formula  space group  case  theory  remark  result
wurtzite ZnO  P63mc  C on O's site  DD-RSH-CAM  -  ZPL of the conduction-band-to-defect transition (initial charge state +4) 2.15 eV; lattice relaxation energy for electron capture by the +4 charge state 1.20 eV; average vibrational quantum for electron capture by a centre of charge +4 47 meV; lower-bound Huang-Rhys factor for capture of an electron by the defect with charge +4 25.6; classical barrier for electron capture by multiphonon emission at a center of charge +4 0.19 eV; emission maximum assuming radiative electron capture by a center of charge +4 0.94 eV
orthorhombic GeSe  -  tantalum-for-germanium substitution (Ta$_\text{Ge}$)  DD-RSH-CAM  a charge may not be stable  ZPL of the conduction-band-to-defect transition (initial charge state +1) 0.73 eV
ZrO$_{2}$  No. 137  cobalt in an interstitial position (Co$_\text{i}$)  r2SCAN with HSE06 band edges  a lower state may be missing  E$_{ZPL}$ (hole capture, initial charge +1) 3.08 eV; reorganisation energy λ for hole capture by a centre of charge +1 0.87 eV; ⟨ħω⟩ (h⁺ capture, initial q = +1) 54 meV; lower bound on the HR factor for hole capture at charge +1 16.2; ΔE$_{b}$ (classical, nonradiative hole capture, q = +1) 1.40 eV; emission FWHM at 300 K for hole capture in charge state +1 0.58 eV
cubic BP  -  silicon in an interstitial position (Si$_\text{i}$)  HSE06  a lower state may be missing; a charge may not be stable; this method missed its lab check on levels  ZPL of the conduction-band-to-defect transition (initial charge state +1) 1.19 eV; lattice relaxation energy for electron capture by the +1 charge state 0.07 eV; emission maximum assuming radiative electron capture by a center of charge +1 1.12 eV; full width at half maximum of the emission band at 300 K for electron capture at charge +1 0.14 eV
2H-WSe$_{2}$  No. 194  iodine-for-selenium substitution (I$_\text{Se}$)  r2SCAN+rVV10 with HSE06 band edges  this method missed its lab check on levels  E$_{ZPL}$ (hole capture, initial charge 0) 1.20 eV; reorganisation energy λ for hole capture by a centre of charge 0 0.04 eV; emission FWHM at 300 K for hole capture in charge state 0 0.10 eV
B$_{4}$C  No. 8  chromium in an interstitial position (Cr$_\text{i}$)  DD-RSH-CAM  a lower state may be missing; this method missed its lab check on levels  ZPL of the conduction-band-to-defect transition (initial charge state +2) 2.68 eV; lattice relaxation energy for electron capture by the +2 charge state 0.19 eV; average vibrational quantum for electron capture by a centre of charge +2 88 meV; lower-bound Huang-Rhys factor for capture of an electron by the defect with charge +2 2.1; classical barrier for electron capture by multiphonon emission at a center of charge +2 8.18 eV; emission maximum assuming radiative electron capture by a center of charge +2 2.49 eV
ordered Sc$_{0.125}$Al$_{0.875}$N  No. 8  sodium-for-aluminum substitution (Na$_\text{Al}$), atomically ordered alloy, substitution at the 2a Wyckoff site, 4 neighbouring N atoms, average site–N distance 1.91 Å  DD-RSH-CAM  a lower state may be missing; a charge may not be stable  ZPL of the conduction-band-to-defect transition (initial charge state -1) 3.62 eV; lattice relaxation energy for electron capture by the -1 charge state 0.81 eV; average vibrational quantum for electron capture by a centre of charge -1 75 meV; lower-bound Huang-Rhys factor for capture of an electron by the defect with charge -1 10.9; classical barrier for electron capture by multiphonon emission at a center of charge -1 2.42 eV; emission maximum assuming radiative electron capture by a center of charge -1 2.81 eV
wurtzite CdSe  -  antimony-for-selenium substitution (Sb$_\text{Se}$)  HSE06  not checked against measurements  ZPL of the conduction-band-to-defect transition (initial charge state 0) 0.67 eV; lattice relaxation energy for electron capture by the 0 charge state 0.36 eV; average vibrational quantum for electron capture by a centre of charge 0 18 meV; lower-bound Huang-Rhys factor for capture of an electron by the defect with charge 0 20.3; classical barrier for electron capture by multiphonon emission at a center of charge 0 0.07 eV
ferroelectric LiTaO3  R3c  Ru on Li's site  DD-RSH-CAM  -  ZPL of the conduction-band-to-defect transition (initial charge state +3) 3.44 eV; lattice relaxation energy for electron capture by the +3 charge state 1.06 eV; average vibrational quantum for electron capture by a centre of charge +3 79 meV; lower-bound Huang-Rhys factor for capture of an electron by the defect with charge +3 13.3; classical barrier for electron capture by multiphonon emission at a center of charge +3 1.34 eV; emission maximum assuming radiative electron capture by a center of charge +3 2.38 eV
alpha-Ga$_{2}$O$_{3}$  No. 167  tungsten-for-gallium substitution (W$_\text{Ga}$)  HSE06  -  E$_{ZPL}$ (hole capture, initial charge +2) 2.80 eV; reorganisation energy λ for hole capture by a centre of charge +2 1.14 eV; ⟨ħω⟩ (h⁺ capture, initial q = +2) 78 meV; lower bound on the HR factor for hole capture at charge +2 14.6; ΔE$_{b}$ (classical, nonradiative hole capture, q = +2) 0.61 eV; emission peak energy for radiative hole capture in charge state +2 1.66 eV
rock-salt MgO  -  sodium-for-magnesium substitution (Na$_\text{Mg}$)  DD-RSH-CAM  a lower state may be missing; this method missed its lab check on levels  ZPL of the conduction-band-to-defect transition (initial charge state 0) 6.76 eV; lattice relaxation energy for electron capture by the 0 charge state 1.55 eV; average vibrational quantum for electron capture by a centre of charge 0 66 meV; lower-bound Huang-Rhys factor for capture of an electron by the defect with charge 0 23.4; classical barrier for electron capture by multiphonon emission at a center of charge 0 4.40 eV; emission maximum assuming radiative electron capture by a center of charge 0 5.21 eV
zinc-blende SiC  -  bromine-for-carbon substitution (Br$_\text{C}$)  r2SCAN with HSE06 band edges  an unsure finite-size correction  E$_{ZPL}$ (hole capture, initial charge +2) 1.42 eV; reorganisation energy λ for hole capture by a centre of charge +2 0.13 eV; ⟨ħω⟩ (h⁺ capture, initial q = +2) 78 meV; lower bound on the HR factor for hole capture at charge +2 1.7; ΔE$_{b}$ (classical, nonradiative hole capture, q = +2) 3.13 eV; emission FWHM at 300 K for hole capture in charge state +2 0.25 eV
sinoite (Si$_{2}$ON$_{2}$)  -  copper-for-silicon substitution (Cu$_\text{Si}$)  DD-RSH-CAM  this method missed its lab check on levels  ZPL of the conduction-band-to-defect transition (initial charge state -1) 5.08 eV; lattice relaxation energy for electron capture by the -1 charge state 0.87 eV; average vibrational quantum for electron capture by a centre of charge -1 115 meV; lower-bound Huang-Rhys factor for capture of an electron by the defect with charge -1 7.6; classical barrier for electron capture by multiphonon emission at a center of charge -1 5.07 eV; emission maximum assuming radiative electron capture by a center of charge -1 4.20 eV
alpha-Si$_{3}$N$_{4}$  -  manganese in an interstitial position (Mn$_\text{i}$)  HSE06  a lower state may be missing; this method missed its lab check on levels  E$_{ZPL}$ (hole capture, initial charge +1) 3.38 eV; reorganisation energy λ for hole capture by a centre of charge +1 0.72 eV; ⟨ħω⟩ (h⁺ capture, initial q = +1) 80 meV; lower bound on the HR factor for hole capture at charge +1 9.1; ΔE$_{b}$ (classical, nonradiative hole capture, q = +1) 2.46 eV; emission peak energy for radiative hole capture in charge state +1 2.66 eV
HfZrO4  P-1  Ta on Hf's site, an ordered alloy  r2SCAN with HSE06 band edges  this method missed its lab check on levels  E$_{ZPL}$ (hole capture, initial charge 0) 4.50 eV; reorganisation energy λ for hole capture by a centre of charge 0 0.74 eV; ⟨ħω⟩ (h⁺ capture, initial q = 0) 79 meV; lower bound on the HR factor for hole capture at charge 0 9.3; ΔE$_{b}$ (classical, nonradiative hole capture, q = 0) 4.78 eV; emission FWHM at 300 K for hole capture in charge state 0 0.60 eV
ZnTe  No. 216  silicon-for-tellurium substitution (Si$_\text{Te}$)  r2SCAN+rVV10 with HSE06 band edges  -  ZPL of the conduction-band-to-defect transition (initial charge state -1) 1.18 eV; lattice relaxation energy for electron capture by the -1 charge state 0.23 eV; average vibrational quantum for electron capture by a centre of charge -1 26 meV; lower-bound Huang-Rhys factor for capture of an electron by the defect with charge -1 8.9; classical barrier for electron capture by multiphonon emission at a center of charge -1 0.97 eV; full width at half maximum of the emission band at 300 K for electron capture at charge -1 0.27 eV